| crystal | space group | case | functional | remark | result |
|---|---|---|---|---|---|
| hydroxylated hexagonal La2O3(0001) surface with 10.0 OH/nm² | - | band of the O-H stretch of weakly hydrogen-bonded OH bonded to Hf and two La (one mode per cell) at the reacting site after the step O-H* + O-HfCl3* → (O)2HfCl2* + HCl (earlier: HfCl4 binds at O-H and loses Cl as HCl), 1.2 nm² cell | DFT (PBEsol) | one of several forms of this termination; the product may have lower forms | mean bond distance of the stretching bonds 0.992 Å |
| gaseous [AlBr3]2 | - | name: aluminium tribromide dimer | binary-encounter-Bethe (BEB) theory on G0W0 levels//ωB97X-D3(BJ) | not checked against measurements | peak position of the electron-impact ionization cross section 60 eV |
| Ir(C6H5N3)(H2O)5³⁺ (aq) | - | octahedral, singlet, ligand bound by 1 ring N, protonated at ring N; ligand, in any protonation state: benzotriazole | ωB97M-V/SMD//B3LYP-D4 with no outer waters | - | Wiberg bond order of the Ir–N(ring) bond 0.53; smallest Wiberg bond order among the Ir–OH2 bonds 0.32; max. WBI(Ir–OH2) 0.39 |
| hydroxylated m-HfO2(-111) (2.3 terminal OH nm⁻², 2.3 bridging OH nm⁻²) | - | reaction O-Ta(NMe2)4* + H2O → O-Ta(NMe2)3(OH)* + HNMe2 (co-reactant's ligand exchange; following O-H* + Ta(NMe2)5 → O-Ta(NMe2)4* + HNMe2; the grafted Ta is bonded to one O and one OH of the surface), 1.31 nm² cell | transition-state theory on rev-vdW-DF2//r2SCAN+rVV10 | r2SCAN+rVV10 missed its lab check on barriers; a barrierless path may exist; the barrier may be largely the molecule's release from another site | log rate (base 10, s⁻¹ per free site) with the gas at 1 Torr as the initial state, at 200 °C -2.1; log rate (base 10, s⁻¹ per free site) with the gas at 1 Torr as the initial state, at 300 °C -1.4; log rate (base 10, s⁻¹ per free site) with the gas at 1 Torr as the initial state, at 400 °C -0.8; common logarithm of the rate constant in s⁻¹ for the adsorbed reactant to cross the barrier at 100 °C -3.2; common logarithm of the rate constant in s⁻¹ for the adsorbed reactant to cross the barrier at 200 °C 0.3; common logarithm of the rate constant in s⁻¹ for the adsorbed reactant to cross the barrier at 300 °C 2.6 |
| amorphous In-Ga oxide (In:Ga = 1:2) | - | O atom (bonded to 1 In and 2 Ga; 3.97 Å from the defect) at an O vacancy (charge +2; the missing O was bonded to 2 In and 1 Ga; nearest metals Ga at 2.1 Å, In at 2.2 Å, In at 2.4 Å, Ga at 2.9 Å and Ga at 3.4 Å) | LAK on r2SCAN geometries | such values missed their lab check; a learned potential made the glass | C_Q (e²qQ/h) of ¹⁷O 4.35 MHz |
| reaction Mo((CH3)3CN)2Cl2* → Mo((CH3)3CN)2Cl* + Cl* on Mo(110) precovered with 3.4 C2H5 per nm² | - | 1.75 nm² cell | optB88-vdW//rev-vdW-DF2 | the same calculation in rev-vdW-DF2 missed its lab check on clean surfaces' barriers; it may split as it lands; the saddle has no imaginary mode on a rigid slab | intrinsic activation energy of the surface step, from the adsorbed reactant 0.08 eV |
| BH2N(C(CH3)(NCH(CH3)2))(CH(CH3)2) adsorbed on Co(0001) | - | - | optB88-vdW//rev-vdW-DF2 | the same calculation in rev-vdW-DF2 missed its lab check on binding energies; a lower, chelated state may have been missed | ΔG_ads (harmonic approximation, 400 °C, 10 Pa) -0.08 eV |
| a-InGaZnO4 (low density, 5.53 g/cc) | - | O atom (bonded to 3 In and 1 Zn; 3.81 Å from the defect) at an O vacancy with one H 2.5 Å away (charge -1; as H on metal; the missing O was bonded to 4 In; the metals nearest to the vacant site are In at 1.9 Å, In at 2.0 Å, In at 2.5 Å, In at 2.7 Å and Ga at 3.6 Å) | DFT (r2SCAN) | such values missed their lab check; a learned potential made the glass; metals trap two of the electrons, and in HSE06 such forms are almost never as stable as charge +1; includes a lasting rearrangement of the glass | C_Q (e²qQ/h) of ¹⁷O 1.05 MHz; quadrupolar asymmetry parameter η_Q 0.46 |
| Pd(111) surface carrying 3.8 adsorbed chlorine atoms per nm², with no termination before adsorption | - | 0.79 nm² cell | RPBE//r2SCAN+rVV10 | its electronic state is in doubt; r2SCAN+rVV10 missed its lab check on level shifts; r2SCAN+rVV10's magnetism here may be an artefact | work function (WF) 5.33 eV; work-function difference, modified minus unmodified surface 0.30 eV |
| otherwise bare Si(001)-2×1 surface with rebonded SB-type steps | - | reaction PH2* → PH* + H* (decomposition of an adsorbed fragment; the group's H moves to a surface Si atom that is three or more bonds from its site, and its P atom bonds to a surface Si atom that is bonded to its site) at two neighbouring rebonded atoms at a step's foot (Si-PH2 and Si-H), 4.73 nm² cell | r2SCAN+rVV10 | this method missed its lab check on barriers; a bare dimer is flat rather than buckled in some state; a spin crossing wasn't calculated; the steps were kept buckled, though a level form with spins is lower in some methods | activation energy E_a 1.16 eV; reverse barrier 1.87 eV |
| the reaction Al(CH2CHCH2)I* → AlI* + CH2CHCH2* on Al-terminated Ni2Al3(10-11) | - | - | optB88-vdW//rev-vdW-DF2 | the same calculation in rev-vdW-DF2 missed its lab check | intrinsic activation energy of the surface step, from the adsorbed reactant 0.74 eV |
| copper dialuminide | No. 140 | platinum atoms randomly occupying copper lattice sites, 11.9 per 100 lattice sites, or 36% of the Cu sites | r2SCAN on PBEsol geometries | - | DOS at E_F 0.34 states/(eV atom) |